DFT results

Sr2CuPdO4 (P21/m) | r²SCAN | largest atom-resolved magnetic moment 0.51 Bohr magnetons | Js 0.00 T | energy advantage of parallel spin alignment over the best alternative arrangement -102 meV per magnetic atom
LiMn4Al8 (I4/mmm) | r²SCAN | largest atom-resolved magnetic moment 2.77 Bohr magnetons | Js 0.62 T | abs(P(EF)) 50 % | energy advantage of parallel spin alignment over the best alternative arrangement 32 meV per magnetic atom
rhombohedral manganese iron vanadium oxide (Mn2Fe3VO8) (R-3m) | r²SCAN+U | largest atom-resolved magnetic moment 3.97 Bohr magnetons | Js 0.23 T | energy advantage of parallel spin alignment over the best alternative arrangement -150 meV per magnetic atom
rhombohedral ordered CoSe0.75S1.25 (R3) | r²SCAN | largest atom-resolved magnetic moment 1.13 Bohr magnetons | Js 0.26 T | abs(P(EF)) 100 % | energy advantage of parallel spin alignment over the best alternative arrangement 81 meV per magnetic atom
orthorhombic FeSrO2F (Ima2) | r²SCAN | largest atom-resolved magnetic moment 3.64 Bohr magnetons | Js 0.00 T | energy advantage of parallel spin alignment over the best alternative arrangement -382 meV per magnetic atom
rhombohedral ordered K1.5Na0.5WTcO6 (R-3m) | r²SCAN+rVV10 | largest atom-resolved magnetic moment 1.22 Bohr magnetons | Js 0.00 T | energy advantage of parallel spin alignment over the best alternative arrangement -348 meV per magnetic atom
trigonal intermetallic CoOsIr (P3m1) | GGA-PBEsol | largest atom-resolved magnetic moment 1.57 Bohr magnetons | Js 0.02 T | abs(P(EF)) 2 % | energy advantage of parallel spin alignment over the best alternative arrangement -40 meV per magnetic atom
rhombohedral manganese molybdenum fluoride (Mn3Mo2F12) (R-3) | r²SCAN | largest atom-resolved magnetic moment 4.22 Bohr magnetons | Js 0.46 T | energy advantage of parallel spin alignment over the best alternative arrangement -28 meV per magnetic atom
orthorhombic cobalt nickel boride (CoNiB2) (Pmc21) | r²SCAN | largest atom-resolved magnetic moment 0.72 Bohr magnetons | Js 0.00 T | abs(P(EF)) 0.0 % | energy advantage of parallel spin alignment over the best alternative arrangement -13 meV per magnetic atom
orthorhombic nickel vanadium fluoride (NiVF4) (Cmmm) | r²SCAN+U | largest atom-resolved magnetic moment 2.26 Bohr magnetons | Js 0.16 T | energy advantage of parallel spin alignment over the best alternative arrangement -30 meV per magnetic atom
cubic yttrium iron carbide (Y4Fe3C3) (Pm-3n) | r²SCAN | largest atom-resolved magnetic moment 1.86 Bohr magnetons | Js 0.00 T | abs(P(EF)) 0.0 % | energy advantage of parallel spin alignment over the best alternative arrangement -267 meV per magnetic atom
triclinic cesium iron molybdenum oxide (Cs6FeMo2O10) (P-1) | r²SCAN+U | largest atom-resolved magnetic moment 3.07 Bohr magnetons | Js 0.00 T | energy advantage of parallel spin alignment over the best alternative arrangement -149 meV per magnetic atom
Co2NiZn (Pmma) | r²SCAN (remark: the magnetic order is undecided) | largest atom-resolved magnetic moment 1.94 Bohr magnetons | Js 0.99 T | abs(P(EF)) 65 % | energy advantage of parallel spin alignment over the best alternative arrangement 3 meV per magnetic atom
rhombohedral Cr3KO2N2 (R-3m) | r²SCAN (remark: the magnetic order is undecided) | largest atom-resolved magnetic moment 2.41 Bohr magnetons | Js 0.42 T | energy advantage of parallel spin alignment over the best alternative arrangement -171 meV per magnetic atom
RaMn2Bi2 (I4/mmm) | r²SCAN | largest atom-resolved magnetic moment 4.30 Bohr magnetons | Js 0.00 T | energy advantage of parallel spin alignment over the best alternative arrangement -256 meV per magnetic atom
hexagonal manganese chromium telluride (Mn3CrTe4) (P63/mmc) | r²SCAN+rVV10 | largest atom-resolved magnetic moment 4.37 Bohr magnetons | Js 0.25 T | abs(P(EF)) 100 % | energy advantage of parallel spin alignment over the best alternative arrangement -100 meV per magnetic atom